Ag2InNbO5 (P4mm, no. 99) | r2SCAN | calculated band gap: 0.22 eV
Ba4HfV3O12 (Cmmm) | r2SCAN | largest spin moment on one atom: 1.380 μB